Computed values

HISS + transition-state theory with r²SCAN prefactors run on oxygen vacancy in amorphous indium–zinc oxide (In:Zn atomic ratio 1:3), mean value over samples (remark: a learned potential made the glass; not checked against measurements) finished: log₁₀(D / cm² s⁻¹) at 100 °C for E_F = E_CBM, including trapping at q = 0 = -22.3, log₁₀(D / cm² s⁻¹) at 200 °C for E_F = E_CBM, including trapping at q = 0 = -17.6, log₁₀(D / cm² s⁻¹) at 300 °C for E_F = E_CBM, including trapping at q = 0 = -14.6, log₁₀(D / cm² s⁻¹) at 400 °C for E_F = E_CBM, including trapping at q = 0 = -12.5
HSE06 (relaxed in HSE06) + transition-state theory with r²SCAN prefactors run on O-site vacancy in an amorphous InGaZnO4 model cooled at 3 K/ps, mean value over samples (remark: a learned potential made the glass; not checked against measurements) finished: log₁₀(D / cm² s⁻¹) at 100 °C for E_F = E_CBM, including trapping at q = 0 = -22.7, log₁₀(D / cm² s⁻¹) at 200 °C for E_F = E_CBM, including trapping at q = 0 = -18.0, log₁₀(D / cm² s⁻¹) at 300 °C for E_F = E_CBM, including trapping at q = 0 = -15.0, log₁₀(D / cm² s⁻¹) at 400 °C for E_F = E_CBM, including trapping at q = 0 = -12.9
r²SCAN + transition-state theory run on an O vacancy in amorphous In-Ga-Zn oxide (In:Ga:Zn = 4:2:3), mean over samples (remark: a learned potential made the glass; not checked against measurements) finished: log10 of the defect diffusion coefficient in cm²/s for charge state +2 at 100 °C = -18.9, log10 of the defect diffusion coefficient in cm²/s for charge state +2 at 200 °C = -15.2, log10 of the defect diffusion coefficient in cm²/s for charge state +2 at 300 °C = -12.8, log10 of the defect diffusion coefficient in cm²/s for charge state +2 at 400 °C = -11.1
HSE06 (relaxed in HSE06) + transition-state theory with r²SCAN prefactors run on oxygen vacancy in amorphous gallium–zinc oxide (Ga:Zn atomic ratio 1:5), mean value over samples (remark: a learned potential made the glass; not checked against measurements) finished: log10 of the defect diffusion coefficient in cm²/s for charge state +2 at 100 °C = -21.9, log10 of the defect diffusion coefficient in cm²/s for charge state +2 at 200 °C = -17.6, log10 of the defect diffusion coefficient in cm²/s for charge state +2 at 300 °C = -14.8, log10 of the defect diffusion coefficient in cm²/s for charge state +2 at 400 °C = -12.8
HSE06 (relaxed in HSE06) + transition-state theory with r²SCAN prefactors run on oxygen vacancy (V_O) in amorphous indium gallium zinc oxide with In:Ga:Zn = 1:3:6, 154-atom cell, configuration 5 (remark: a learned potential made the glass; not checked against measurements) finished: log₁₀(D / cm² s⁻¹) at 100 °C for E_F = E_CBM, including trapping at q = 0 = -24.1, log₁₀(D / cm² s⁻¹) at 200 °C for E_F = E_CBM, including trapping at q = 0 = -19.3, log₁₀(D / cm² s⁻¹) at 300 °C for E_F = E_CBM, including trapping at q = 0 = -16.1, log₁₀(D / cm² s⁻¹) at 400 °C for E_F = E_CBM, including trapping at q = 0 = -13.9
r²SCAN + transition-state theory run on oxygen vacancy (V_O) in amorphous indium gallium zinc oxide with In:Ga:Zn = 1:3:2, 168-atom cell, configuration 5 (remark: a learned potential made the glass; not checked against measurements) finished: log₁₀(D / cm² s⁻¹) at 100 °C for E_F = E_CBM, including trapping at q = 0 = -22.1, log₁₀(D / cm² s⁻¹) at 200 °C for E_F = E_CBM, including trapping at q = 0 = -17.6, log₁₀(D / cm² s⁻¹) at 300 °C for E_F = E_CBM, including trapping at q = 0 = -14.7, log₁₀(D / cm² s⁻¹) at 400 °C for E_F = E_CBM, including trapping at q = 0 = -12.6
HSE06 (relaxed in HSE06) + transition-state theory with r²SCAN prefactors run on an O vacancy in amorphous In-Ga-Zn oxide (In:Ga:Zn = 3:1:2), 168-atom sample no. 3 (remark: a learned potential made the glass; not checked against measurements; corrected for the glass's own relaxation) finished: log₁₀(D / cm² s⁻¹) at 100 °C for E_F = E_CBM, including trapping at q = 0 = -20.5, log₁₀(D / cm² s⁻¹) at 200 °C for E_F = E_CBM, including trapping at q = 0 = -16.4, log₁₀(D / cm² s⁻¹) at 400 °C for E_F = E_CBM, including trapping at q = 0 = -11.9
HSE06 + transition-state theory with r²SCAN prefactors run on hydrogen interstitial (H_i) in a-In-Ga-Zn-O with In:Ga:Zn = 1:1:4, 156-atom cell, configuration 3 (remark: a learned potential made the glass; the activation energy is too high, to judge by measurements) finished: log10 of the defect diffusion coefficient in cm²/s for charge state +1 at 100 °C = -16.2, log10 of the defect diffusion coefficient in cm²/s for charge state +1 at 200 °C = -13.2, log10 of the defect diffusion coefficient in cm²/s for charge state +1 at 300 °C = -11.2, log10 of the defect diffusion coefficient in cm²/s for charge state +1 at 400 °C = -9.9
HISS + transition-state theory with r²SCAN prefactors run on oxygen vacancy in amorphous indium–zinc oxide (In:Zn atomic ratio 5:1), mean value over samples (remark: a learned potential made the glass; not checked against measurements) finished: log10 of the defect diffusion coefficient in cm²/s for charge state +2 at 100 °C = -18.8, log10 of the defect diffusion coefficient in cm²/s for charge state +2 at 200 °C = -14.9, log10 of the defect diffusion coefficient in cm²/s for charge state +2 at 300 °C = -12.4, log10 of the defect diffusion coefficient in cm²/s for charge state +2 at 400 °C = -10.7
HISS + transition-state theory with r²SCAN prefactors run on hydrogen interstitial (H_i) in a-In-Ga-Zn-O with In:Ga:Zn = 1:4:1, 174-atom cell, configuration 3 (remark: a learned potential made the glass; the activation energy is too high, to judge by measurements) finished: log₁₀(D / cm² s⁻¹) at 100 °C for E_F = E_CBM, including trapping at q = -1 = -23.3, log₁₀(D / cm² s⁻¹) at 200 °C for E_F = E_CBM, including trapping at q = -1 = -18.5, log₁₀(D / cm² s⁻¹) at 300 °C for E_F = E_CBM, including trapping at q = -1 = -15.4, log₁₀(D / cm² s⁻¹) at 400 °C for E_F = E_CBM, including trapping at q = -1 = -13.2
DD-PBE0 + transition-state theory with r²SCAN prefactors run on interstitial H in amorphous Ga-Zn oxide (Ga:Zn = 5:1), 174-atom sample no. 6 (remark: a learned potential made the glass; the activation energy is too high, to judge by measurements) finished: log₁₀(D / cm² s⁻¹) at 100 °C for E_F = E_CBM, including trapping at q = -1 = -31.4, log₁₀(D / cm² s⁻¹) at 200 °C for E_F = E_CBM, including trapping at q = -1 = -24.8, log₁₀(D / cm² s⁻¹) at 300 °C for E_F = E_CBM, including trapping at q = -1 = -20.4, log₁₀(D / cm² s⁻¹) at 400 °C for E_F = E_CBM, including trapping at q = -1 = -17.4
r²SCAN + transition-state theory run on interstitial H in amorphous In-Zn oxide (In:Zn = 2:1), mean over samples (remark: a learned potential made the glass; the activation energy is too high, to judge by measurements) finished: log10 of the defect diffusion coefficient in cm²/s for charge state +1 at 100 °C = -18.6, log10 of the defect diffusion coefficient in cm²/s for charge state +1 at 200 °C = -15.0, log10 of the defect diffusion coefficient in cm²/s for charge state +1 at 300 °C = -12.6, log10 of the defect diffusion coefficient in cm²/s for charge state +1 at 400 °C = -11.0
HSE06 + transition-state theory with r²SCAN prefactors run on interstitial H in amorphous In-Ga oxide (In:Ga = 1:5), mean over samples (remark: a learned potential made the glass; the activation energy is too high, to judge by measurements) finished: log10 of the defect diffusion coefficient in cm²/s for charge state +1 at 100 °C = -19.8, log10 of the defect diffusion coefficient in cm²/s for charge state +1 at 200 °C = -15.8, log10 of the defect diffusion coefficient in cm²/s for charge state +1 at 300 °C = -13.3, log10 of the defect diffusion coefficient in cm²/s for charge state +1 at 400 °C = -11.5
HISS + transition-state theory with r²SCAN prefactors run on interstitial H in amorphous In-Ga-Zn oxide (In:Ga:Zn = 2:2:1), 168-atom sample no. 1 (remark: a learned potential made the glass; the activation energy is too high, to judge by measurements) finished: log10 of the defect diffusion coefficient in cm²/s for charge state +1 at 100 °C = -19.5, log10 of the defect diffusion coefficient in cm²/s for charge state +1 at 200 °C = -15.5, log10 of the defect diffusion coefficient in cm²/s for charge state +1 at 300 °C = -12.9, log10 of the defect diffusion coefficient in cm²/s for charge state +1 at 400 °C = -11.1
r²SCAN + transition-state theory run on oxygen vacancy in amorphous indium–zinc oxide (In:Zn atomic ratio 1:1), 162-atom cell, configuration 4 (remark: a learned potential made the glass; not checked against measurements) finished: log₁₀(D / cm² s⁻¹) at 400 °C for E_F = E_CBM, including trapping at q = 0 = -11.2
HISS + transition-state theory with r²SCAN prefactors run on hydrogen interstitial (H_i) in a-In-Ga-Zn-O with In:Ga:Zn = 3:1:1, 168-atom cell, configuration 7 (remark: a learned potential made the glass; the activation energy is too high, to judge by measurements) finished: log10 of the defect diffusion coefficient in cm²/s for charge state +1 at 100 °C = -18.4, log10 of the defect diffusion coefficient in cm²/s for charge state +1 at 200 °C = -14.7, log10 of the defect diffusion coefficient in cm²/s for charge state +1 at 300 °C = -12.4, log10 of the defect diffusion coefficient in cm²/s for charge state +1 at 400 °C = -10.7
DD-PBE0 + transition-state theory with r²SCAN prefactors run on hydrogen interstitial (H_i) in amorphous In-Ga oxide with In:Ga = 3:1, 180-atom cell, configuration 4 (remark: a learned potential made the glass; the activation energy is too high, to judge by measurements) finished: log10 of the defect diffusion coefficient in cm²/s for charge state +1 at 100 °C = -15.3, log10 of the defect diffusion coefficient in cm²/s for charge state +1 at 200 °C = -12.6, log10 of the defect diffusion coefficient in cm²/s for charge state +1 at 300 °C = -10.7, log10 of the defect diffusion coefficient in cm²/s for charge state +1 at 400 °C = -9.4
HSE06 + transition-state theory with r²SCAN prefactors run on oxygen vacancy in amorphous gallium–zinc oxide (Ga:Zn atomic ratio 1:2), 156-atom cell, configuration 5 (remark: a learned potential made the glass; not checked against measurements) finished: log10 of the defect diffusion coefficient in cm²/s for charge state +2 at 100 °C = -21.5, log10 of the defect diffusion coefficient in cm²/s for charge state +2 at 200 °C = -16.8, log10 of the defect diffusion coefficient in cm²/s for charge state +2 at 300 °C = -13.8, log10 of the defect diffusion coefficient in cm²/s for charge state +2 at 400 °C = -11.7
HISS + transition-state theory with r²SCAN prefactors run on interstitial H in amorphous Ga-Zn oxide (Ga:Zn = 1:1), 162-atom sample no. 6 (remark: a learned potential made the glass; the activation energy is too high, to judge by measurements) finished: log10 of the defect diffusion coefficient in cm²/s for charge state +1 at 100 °C = -19.5, log10 of the defect diffusion coefficient in cm²/s for charge state +1 at 200 °C = -15.8, log10 of the defect diffusion coefficient in cm²/s for charge state +1 at 300 °C = -13.3, log10 of the defect diffusion coefficient in cm²/s for charge state +1 at 400 °C = -11.6
DD-PBE0 + transition-state theory with r²SCAN prefactors run on oxygen vacancy (V_O) in amorphous indium gallium zinc oxide with In:Ga:Zn = 2:1:3, 162-atom cell, configuration 5 (remark: a learned potential made the glass; not checked against measurements) finished: log₁₀(D / cm² s⁻¹) at 100 °C for E_F = E_CBM, including trapping at q = 0 = -21.8, log₁₀(D / cm² s⁻¹) at 200 °C for E_F = E_CBM, including trapping at q = 0 = -17.7, log₁₀(D / cm² s⁻¹) at 300 °C for E_F = E_CBM, including trapping at q = 0 = -14.9, log₁₀(D / cm² s⁻¹) at 400 °C for E_F = E_CBM, including trapping at q = 0 = -13.0
HISS + transition-state theory with r²SCAN prefactors run on interstitial H in amorphous In2O3, 180-atom sample no. 4 (remark: a learned potential made the glass; the activation energy is too high, to judge by measurements) finished: log10 of the defect diffusion coefficient in cm²/s for charge state +1 at 100 °C = -19.7, log10 of the defect diffusion coefficient in cm²/s for charge state +1 at 200 °C = -15.8, log10 of the defect diffusion coefficient in cm²/s for charge state +1 at 300 °C = -13.2, log10 of the defect diffusion coefficient in cm²/s for charge state +1 at 400 °C = -11.4
HISS + transition-state theory with r²SCAN prefactors run on oxygen vacancy in amorphous indium–gallium oxide (In:Ga atomic ratio 1:1), 180-atom cell, configuration 6 (remark: a learned potential made the glass; not checked against measurements) finished: log10 of the defect diffusion coefficient in cm²/s for charge state +2 at 100 °C = -23.4, log10 of the defect diffusion coefficient in cm²/s for charge state +2 at 200 °C = -18.7, log10 of the defect diffusion coefficient in cm²/s for charge state +2 at 300 °C = -15.6, log10 of the defect diffusion coefficient in cm²/s for charge state +2 at 400 °C = -13.4
HISS + transition-state theory with r²SCAN prefactors run on oxygen vacancy in amorphous indium–gallium oxide (In:Ga atomic ratio 1:2), mean value over samples (remark: a learned potential made the glass; not checked against measurements) finished: log10 of the defect diffusion coefficient in cm²/s for charge state +2 at 100 °C = -24.4, log10 of the defect diffusion coefficient in cm²/s for charge state +2 at 200 °C = -19.4, log10 of the defect diffusion coefficient in cm²/s for charge state +2 at 300 °C = -16.1, log10 of the defect diffusion coefficient in cm²/s for charge state +2 at 400 °C = -13.8
DD-PBE0 + transition-state theory with r²SCAN prefactors run on interstitial H in amorphous In-Ga oxide (In:Ga = 2:1), mean over samples (remark: a learned potential made the glass; the activation energy is too high, to judge by measurements) finished: log₁₀(D / cm² s⁻¹) at 100 °C for E_F = E_CBM, including trapping at q = -1 = -19.0, log₁₀(D / cm² s⁻¹) at 200 °C for E_F = E_CBM, including trapping at q = -1 = -15.3, log₁₀(D / cm² s⁻¹) at 300 °C for E_F = E_CBM, including trapping at q = -1 = -12.8, log₁₀(D / cm² s⁻¹) at 400 °C for E_F = E_CBM, including trapping at q = -1 = -11.1
HSE06 + transition-state theory with r²SCAN prefactors run on oxygen vacancy (V_O) in amorphous indium gallium zinc oxide with In:Ga:Zn = 3:2:1, 174-atom cell, configuration 3 (remark: a learned potential made the glass; not checked against measurements; corrected for the glass's own relaxation) finished: log10 of the defect diffusion coefficient in cm²/s for charge state +2 at 100 °C = -17.5, log10 of the defect diffusion coefficient in cm²/s for charge state +2 at 200 °C = -14.2, log10 of the defect diffusion coefficient in cm²/s for charge state +2 at 300 °C = -12.2, log10 of the defect diffusion coefficient in cm²/s for charge state +2 at 400 °C = -10.7
DD-PBE0 + transition-state theory with r²SCAN prefactors run on hydrogen interstitial (H_i) in a-In-Ga-Zn-O with In:Ga:Zn = 1:2:1, 171-atom cell, configuration 5 (remark: a learned potential made the glass; the activation energy is too high, to judge by measurements; the highest saddle's energy is only estimated) finished: log₁₀(D / cm² s⁻¹) at 100 °C for E_F = E_CBM, including trapping at q = -1 = -27.0, log₁₀(D / cm² s⁻¹) at 200 °C for E_F = E_CBM, including trapping at q = -1 = -21.4, log₁₀(D / cm² s⁻¹) at 300 °C for E_F = E_CBM, including trapping at q = -1 = -17.8, log₁₀(D / cm² s⁻¹) at 400 °C for E_F = E_CBM, including trapping at q = -1 = -15.2
HSE06 + transition-state theory with r²SCAN prefactors run on an O vacancy in amorphous In-Ga-Zn oxide (In:Ga:Zn = 5:1:6), 162-atom sample no. 5 (remark: a learned potential made the glass; not checked against measurements) finished: log10 of the defect diffusion coefficient in cm²/s for charge state +2 at 100 °C = -15.5, log10 of the defect diffusion coefficient in cm²/s for charge state +2 at 200 °C = -12.4, log10 of the defect diffusion coefficient in cm²/s for charge state +2 at 300 °C = -10.5, log10 of the defect diffusion coefficient in cm²/s for charge state +2 at 400 °C = -9.1
HSE06 (relaxed in HSE06) + transition-state theory with r²SCAN prefactors run on an O vacancy in amorphous In-Ga-Zn oxide (In:Ga:Zn = 1:1:2), 162-atom sample no. 1 (remark: a learned potential made the glass; not checked against measurements; corrected for the glass's own relaxation) finished: log10 of the defect diffusion coefficient in cm²/s for charge state +2 at 100 °C = -18.5, log10 of the defect diffusion coefficient in cm²/s for charge state +2 at 200 °C = -15.0, log10 of the defect diffusion coefficient in cm²/s for charge state +2 at 300 °C = -12.9, log10 of the defect diffusion coefficient in cm²/s for charge state +2 at 400 °C = -11.4